Compound; System; Functional; Remark; Lowest harmonic frequency in the band [1/cm]; Harmonic vibrational frequency of the band's highest mode [1/cm]
H/Si(100)-(2×1) at 1 ML coverage (one H on each dimerized Si); "band of the rock of CH3 bonded to Si (mixed with the antisymmetric Si-C stretch of CH3 bonded to Si; the 3rd highest in wavenumber of 3 such; 3 modes per cell) at the reacting site after the step Si-H* + SiMe3Cl → Si-SiMe3* + HCl, 1.2 nm² per periodic cell"; r2SCAN+rVV10; the product may have lower forms; 671; 694
α-cristobalite SiO2(101) with 4.9 single silanols per nm²; "band of the rock of CH3 bonded to C (mixed with the C-C stretch of CH3 bonded to C; the 3rd highest in wavenumber of 4 such; 6 modes per cell) at the reacting site after the step O-H* + Mo(NtBu)2(NMe2)2 → O-Mo(NtBu)2(NMe2)* + HNMe2, 1.6 nm² cell"; r2SCAN+rVV10; "such values missed their lab check in r2SCAN+rVV10; the product may have lower forms"; 920; 959
β-Si3N4(0001) with 6.0 NH2 and 6.0 NH per nm²; "band of the rock of CH3 bonded to N (mixed with the antisymmetric Hf-N stretch of N bonded to two C and Hf; the 3rd highest in wavenumber of 3 such; 2 modes per cell) at the reacting site after the step N-H* + Hf(NMe2)4 → N-Hf(NMe2)3* + HNMe2, 1.5 nm² cell"; r2SCAN+rVV10; "such values missed their lab check in r2SCAN+rVV10; the product may have lower forms"; 513; 521
bare AlN(10-10); "band of the antisymmetric C-H stretch of CH3 bonded to Si (the lower in wavenumber of 2 such; 2 modes per cell) at the reacting site after the step SiMe3(NMe2) → SiMe3* + NMe2*, 0.9 nm² per periodic cell"; r2SCAN+rVV10; the product may have lower forms; 3087; 3095
hydroxylated m-HfO2(-111) with 2.3 terminal OH, 2.3 bridging OH and 2.3 adsorbed H2O per nm²; "band of the wag of OH2 bonded to Hf (mixed with the rock of OH2 bonded to Hf; the higher in wavenumber of 2 such; 3 modes per cell), 1.3 nm² per periodic cell"; r2SCAN+rVV10; such values missed their lab check in r2SCAN+rVV10; 1073; 1078
hydroxylated α-Al2O3(0001) with terminal and bridging OH densities of 5.1 and 5.1 nm⁻²; "band of the bend of OH bonded to three Al (the lower in wavenumber of 2 such; 7 modes per cell), 1.4 nm² per periodic cell"; r2SCAN+rVV10; such values missed their lab check in r2SCAN+rVV10; 695; 744